Calculated properties

crystal & space group & case & functional & remark & result \\
\hline
a-In–Ga–Zn–O with cation ratio In:Ga:Zn = 2:3:1 & - & metal with a share of the trapped electrons at an O vacancy (charge 0) & HSE06 ΔSCF on r2SCAN geometries & not checked against measurements; a learned potential made the glass; some sites include a lasting rearrangement of the glass & core-level Ga 2p binding-energy shift (relative to its element's mean in the defect-free film, mean over 32 sites where that is Ga) -0.38 eV; core-level Ga 2p binding-energy shift (relative to its element's mean in the defect-free film, lowest of 32 sites where that is Ga) -1.08 eV; core-level Ga 2p binding-energy shift (relative to its element's mean in the defect-free film, highest of 32 sites where that is Ga) 0.09 eV; scatter (1σ) of the core-level Ga 2p binding-energy shift (over 32 sites where that is Ga) 0.30 eV; core-level Ga 2p binding-energy shift (relative to its element's mean in the defect-free film, mean over the 29 sites where it's bonded to 3 O) -0.37 eV; core-level Ga 2p binding-energy shift (relative to its element's mean in the defect-free film, mean over the 3 sites where it's bonded to 4 O) -0.49 eV \\
bare Pt(111) & - & C atom (bonded to N and 2 C, and to Pt of the surface) of intact adsorbed aniline, coverage 0.94 per nm² & r2SCAN ΔSCF on r2SCAN+rVV10 geometries & not checked against measurements & core-level C 1s binding-energy shift (relative to C bonded to N and 2 C in gaseous aniline, after adding the adsorbate-free surface's work function) -0.01 eV; initial-state part of the C 1s shift (relative to C bonded to N and 2 C in gaseous aniline, after adding the adsorbate-free surface's work function) 3.22 eV; final-state (screening) part of the C 1s shift (relative to C bonded to N and 2 C in gaseous aniline, after adding the adsorbate-free surface's work function) -3.23 eV \\
HfO$_{2}$(001) (monoclinic, clean surface) & - & O atom (bonded to C, and to 2 Hf of the surface) of intact adsorbed Mo(CO)6, coverage 0.95 per nm² & HSE06 ΔSCF on r2SCAN+rVV10 geometries & its lab check passed, but had no case like this; the surface is metastable, as it has a lower form; a bond of the surface opens & core-level O 1s binding energy (from the vacuum level of the adsorbate-free surface, calibrated to one measured line) 537.32 eV; core-level O 1s binding-energy shift (relative to the substrate's own line) 1.27 eV \\
(001) silicon with a nitrided SiO$_{2}$ dielectric & - & O atom (bonded to 2 Si at 1.61 to 1.63 Å with an angle of 142°; 2.1 Å from the defect's centre; 5.5 Å into the amorphous SiO2 from the other interface) at a Si dangling bond (backed by three O) with added Cl (charge 0; 5.7 Å into the amorphous SiO2 from the interface) in a stack & PBEsol ΔSCF on HSE06 geometries & atoms' shifts narrowly missed their lab check; one small model of the interface & core-level O 1s binding-energy shift (relative to the same atom without the defect) 0.28 eV; initial-state part of the O 1s shift (relative to the same atom without the defect) 0.31 eV; final-state (screening) part of the O 1s shift (relative to the same atom without the defect) -0.03 eV \\
Ru adatom at a close-packed Nb(110) step & - & - & PBEsol & the same calculation in r2SCAN+rVV10 missed its lab check on metal adatoms; the adatom is metastable, as it's lower once it enters or rearranges the surface & adsorption energy at the step's foot, from the free atom (negative if bound) -7.853 eV \\
Pb$_{2}$ZrTiO$_{6}$ & #160 & Ce substitutional on Ti (Ce$_{\mathrm{Ti}}$) & DD-RSH-CAM & this charge state isn't settled & distance from the Ce atom to its nearest neighbour, O (charge +2) 2.08 Å; displacement of the Ce atom from the lattice site (charge +2) 0.12 Å; distance from the Ce atom to its nearest neighbour, O (charge 0) 2.13 Å; displacement of the Ce atom from the lattice site (charge 0) 0.03 Å; distance from the Ce atom to its nearest neighbour, O (charge -2) 2.12 Å; displacement of the Ce atom from the lattice site (charge -2) 0.04 Å \\
amorphous SiO$_{2}$ with 4.1 OH groups/nm² & - & surface O atom (bonded to Si, and to P of the adsorbate; 0.4 Å below the adsorbate-free surface's top heavy atom; one of 2 alike) beside the adsorbed product of the step O-H* + O-PCl2* → (O)2PCl* + HCl (earlier: PCl3 binds at O-H and loses Cl as HCl), coverage 0.69 per nm² & PBEsol ΔSCF on r2SCAN+rVV10 geometries & its lab check passed, but had no case like this; one small patch, and a learned potential made the glass; the surface is metastable, as it has a lower form; the product may have lower forms & core-level O 1s binding energy (from the vacuum level of the adsorbate-free surface, calibrated to one measured line) 538.61 eV; core-level O 1s binding-energy shift (relative to the substrate's own line) 0.45 eV \\
fluorinated anatase TiO2(101), with 5.2 terminal F and 5.2 bridging F per nm² & - & etch step *TiF2 + *O + HF(g) + H2O(g) → *TiF2-F + *O-H + H2O(g), where F is shared with Ti (HF splitting its H-F bond over TiF2 and O, with H2O as the proton's relay), 1.16 nm² cell & r2SCAN+rVV10 & not checked against measurements; the product is barely a minimum & reaction energy (from the separated reactants to the adsorbed products, before desorption) -0.34 eV; desorption energy of the gaseous product 0.76 eV \\
the gas-phase reaction Pd(PF3)3 → Pd(PF3)2 + PF3 & - & - & PBE0-D3(BJ) & not checked against measurements & reaction entropy at 298 K and 1 bar 168 J/(mol K) \\
amorphous In-Ga-Zn oxide (In:Ga:Zn = 1:3:2) & - & Ga atom (bonded to 4 O; 3.21 Å from the defect) at an O vacancy holding one H (charge +1; as H on metal; the missing O was bonded to 2 In and 1 Ga; nearest metals In at 1.9 Å, In at 2.1 Å, Ga at 2.8 Å, Zn at 3.3 Å and Ga at 3.4 Å) & r2SCAN & such values missed their lab check; a learned potential made the glass & quadrupole coupling C_Q of ⁷¹Ga 12.1 MHz; field-gradient asymmetry η 0.23 \\
(10$\bar{1}$0) surface of β-Si$_{3}$N$_{4}$ terminated by NH$_{2}$ (4.5 nm⁻²) and NH (4.5 nm⁻²) & - & etch step (*N)SiF3 + HF(g) → *NH + SiF4(g) (HF breaking the last Si-N back bond; once the site has reacted with 2 HF; the site also has a dative bond to *NH2), 1.32 nm² cell & HSE06-D3(BJ)//r2SCAN+rVV10 & - & lowest unoccupied level of the slab (after the step, with any gaseous product gone, relative to vacuum) -0.87 eV \\
aqueous conversion of [Ta(C9H6NO)(OH)4] (distorted octahedral, singlet, ligand bound by 1 phenolic O and 1 ring N) to [TaO(C9H6NO)(OH)2] (square pyramidal, singlet, ligand bound by 1 phenolic O and 1 ring N) & - & balanced by liquid water; ligand, in any protonation state: 8-hydroxyquinolinate & r2SCAN-D4/SMD//B3LYP-D4 with no outer waters & not checked against measurements & standard Gibbs energy change at 25 °C 23.5 kJ/mol \\
gallium zinc oxide (amorphous, 1 Ga per 2 Zn) & - & O atom (bonded to 1 Ga and 2 Zn at 1.82 to 1.99 Å), defect-free, quenched sample 6 & r2SCAN with semicore states & such values missed their lab check; a learned potential made the glass & quadrupole coupling C_Q of ¹⁷O 4.34 MHz \\
vertical heterostructure of one PtSe$_{2}$ monolayer on one polar α-In$_{2}$Se$_{3}$-type In$_{2}$Te$_{3}$ monolayer & - & 2×2 on √3×√3 cells, rotated by 30°, the polar layer strained to fit, the polar layer's dipole towards PtSe2, which lies on its fourfold side & r2SCAN+rVV10 & not checked against measurements & interlayer binding energy 13.40 meV/Å²; interlayer spacing between the facing atomic planes 3.560 Å; electrostatic potential step (vacuum above minus below) 0.852 V; electron transfer from the polar layer to PtSe2 4.49 ×10¹² cm⁻² \\
GaN(10-10), with one OH on each top Ga and one H on each top N, after replacing 6.1 OH per nm² by Br & - & 0.99 nm² cell & r2SCAN+rVV10 & - & mean Bader charge (added Br bonded to 1 Ga) -0.54 e; mean Br-Ga bond length (added Br bonded to 1 Ga) 2.313 Å \\
Co_Ti substitutional defect at the (113) twin boundary in C54-type TiSi$_{2}$ & - & one solute atom per 0.72 nm², with a the shortest axis and c the longest & PBEsol & not checked against measurements & segregation energy from a substitutional site in bulk TiSi2 (negative if bound) (most stable site) -1.72 eV \\